Compound	System	Method	Remark	Modification-induced vacuum level shift, measured against the potential deep inside the slab [eV]
initially unpassivated, dimerized silicon (100) in the buckled p(2×2) structure, after adsorbing 6.8 bromine atoms per nm²	1.18 nm² surface cell	RPBE//r2SCAN+rVV10	r2SCAN+rVV10 missed its lab check on level shifts	0.40